Computed values

Formula & Space group & System & Theory & Remark & Result \\
\hline
half-Heusler DyNiBi & - & - & r²SCAN & signs depend on the cell's orientation & Pockels coefficient r$_{41}$ 7.69 pm/V \\
cubic GaTaF$_{6}$ & Fm-3m, No. 225 & holes in the valence band & HSE06 with spin–orbit coupling & - & S (900 K, doping 1e+18 cm⁻³) 757 μV/K; S (900 K, doping 1e+19 cm⁻³) 559 μV/K; S (900 K, doping 1e+20 cm⁻³) 361 μV/K; S (900 K, doping 1e+21 cm⁻³) 166 μV/K \\
α-tin monosulfide & Pnma, No. 62 & n-type carriers & r2SCAN with spin–orbit coupling & The undoped crystal's own electrons and holes change the coefficient by 10 μV/K or more up to 10¹⁸ per cm³ at 600 K and up to 10¹⁹ at 900 K, and the second set's often at heavier doping and lower temperature too. Those values hang on the gap, and on giving electrons and holes the same relaxation time. r2SCAN usually makes a gap too narrow. HSE06 gives these bands a gap of 0.66 eV & peak τ-scaled power factor σS²/τ at 600 K under the constraint abs(S) ≥ 100 μV K⁻¹ 9.9 ×10¹⁰ W/(m K² s); peak τ-scaled power factor σS²/τ at 900 K under the constraint abs(S) ≥ 100 μV K⁻¹ 21 ×10¹⁰ W/(m K² s) \\
trigonal Mg$_{2}$Al$_{2}$Se$_{5}$ & P-3m1, No. 164 & n-type carriers & r2SCAN with spin–orbit coupling & - & maximum PF/τ at 300 K 20 ×10¹⁰ W/(m K² s); maximum PF/τ at 600 K 56 ×10¹⁰ W/(m K² s); maximum PF/τ at 900 K 94 ×10¹⁰ W/(m K² s) \\
tetragonal BaSrO$_{2}$ & P4/mmm, No. 123 & holes in the valence band & r2SCAN with spin–orbit coupling & - & maximum PF/τ at 300 K 13 ×10¹⁰ W/(m K² s); maximum PF/τ at 600 K 44 ×10¹⁰ W/(m K² s); maximum PF/τ at 900 K 84 ×10¹⁰ W/(m K² s) \\
tetragonal W$_{3}$Mo & I4/mmm, No. 139 & - & PBEsol with spin–orbit coupling & - & ω$_{p}$ 7.0 eV; Fermi-surface rms of the electron group velocity 0.82 ×10⁶ m/s; logarithmic moment ω$_{ln}$ of the Eliashberg function 20 meV; Allen–Dynes root-mean-square phonon frequency ω$_{2}$ 22 meV; product λ⟨ω²⟩ of electron-phonon coupling strength and mean-square phonon energy 130 meV²; energy below which phonons contribute 50% of the EPC constant λ 20 meV \\
rhombohedral HfNb$_{3}$O$_{6}$ & R-3, No. 148 & - & r²SCAN & - & phonon cut-off frequency ν$_{max}$ 801 1/cm; mean phonon frequency 360 1/cm; Debye characteristic temperature from the first moment of the phonon spectrum 690 K; largest gap in the phonon spectrum 21 1/cm; E$_{ZPE}$ 66.9 meV/atom; specific heat at constant volume at 298 K 0.346 J/(g K) \\
BaGa2O4 & P63 & at 300 K & r²SCAN & - & 50% quantile of the κ$_{L}$-weighted phonon frequency distribution 36 1/cm; 90% quantile of the κ$_{L}$-weighted phonon frequency distribution 164 1/cm \\
orthorhombic Ca$_{2}$MgCrN$_{4}$ & Pmn2$_{1}$, No. 31 & - & r²SCAN & signs depend on the cell's orientation & second-order non-linear optical coefficient d33 -10.3 pm/V; second-order non-linear optical coefficient d32 3.97 pm/V; second-order non-linear optical coefficient d31 3.52 pm/V \\
trigonal Ag$_{2}$FeGaO$_{4}$ & P-3m1, No. 164 & T/K = 300 & r2SCAN+U & - & force from third-order IFCs as % of that from second-order IFCs at classical thermal displacements 17; 100 × τ$_{4ph}$⁻¹/τ$_{total}$⁻¹ for heat-carrying modes 14; percent of lattice heat conduction due to interband phonon tunneling 1 \\
cubic MgHg$_{3}$Te$_{4}$ & P-43m, No. 215 & - & r2SCAN+rVV10 & - & average second-order on-site IFC of Mg atoms 79 N/m; average second-order on-site IFC of Hg atoms 62 N/m; average second-order on-site IFC of Te atoms 101 N/m \\
monoclinic Ba$_{2}$ZnAsN & P2$_{1}$/m, No. 11 & - & r2SCAN with spin–orbit coupling & The undoped crystal's own electrons and holes change the coefficient by 10 μV/K or more up to 10¹⁸ per cm³ at 900 K, and the second set's often at heavier doping and lower temperature too. Those values hang on the gap, and on giving electrons and holes the same relaxation time. r2SCAN usually makes a gap too narrow. HSE06 gives these bands a gap of 1.31 eV & largest principal value of the undoped σ/τ tensor at 600 K 0.0062 ×10¹⁸ per Ω m s; largest principal value of the undoped σ/τ tensor at 900 K 0.18 ×10¹⁸ per Ω m s; electrical conductivity divided by relaxation time (undoped, second-best conducting axis, 600 K) 0.0016 ×10¹⁸ per Ω m s; electrical conductivity divided by relaxation time (undoped, second-best conducting axis, 900 K) 0.044 ×10¹⁸ per Ω m s; undoped electrical conductivity over relaxation time along the third principal axis at 600 K 0.00068 ×10¹⁸ per Ω m s; undoped electrical conductivity over relaxation time along the third principal axis at 900 K 0.019 ×10¹⁸ per Ω m s \\
monoclinic RbMnF$_{4}$ & P2$_{1}$/c, No. 14 & - & r2SCAN+U and HSE06 & - & frequency of the highest polar LO mode 703 1/cm \\
rhombohedral LaY$_{3}$(BO$_{3}$)$_{4}$ & R32, No. 155 & n-type carriers & r2SCAN with spin–orbit coupling & The electrons are so heavy that they may hop rather than move in bands, which the calculation assumes & maximum PF/τ at 300 K 0.96 ×10¹⁰ W/(m K² s); maximum PF/τ at 600 K 0.65 ×10¹⁰ W/(m K² s); maximum PF/τ at 900 K 0.53 ×10¹⁰ W/(m K² s) \\
namansilite (NaMnSi$_{2}$O$_{6}$) & - & T/K = 600 & r2SCAN+U & - & phonon thermal conductivity along the a axis 3.6 W m⁻¹ K⁻¹; phonon thermal conductivity along b 3.8 W m⁻¹ K⁻¹; lattice part of the thermal conductivity along c 5.2 W m⁻¹ K⁻¹ \\
tetragonal Hf$_{2}$Pt$_{2}$GaSb & I-42d, No. 122 & n-type carriers & r2SCAN with spin–orbit coupling & The undoped crystal's own electrons and holes change the coefficient by 10 μV/K or more up to 10¹⁸ per cm³ at 900 K, and the second set's often at heavier doping and lower temperature too. Those values hang on the gap, and on giving electrons and holes the same relaxation time. HSE06 gives these bands a gap of 1.20 eV & S (300 K, doping 1e+18 cm⁻³) -534 μV/K; S (300 K, doping 1e+19 cm⁻³) -341 μV/K; S (300 K, doping 1e+20 cm⁻³) -181 μV/K; S (300 K, doping 1e+21 cm⁻³) -56 μV/K \\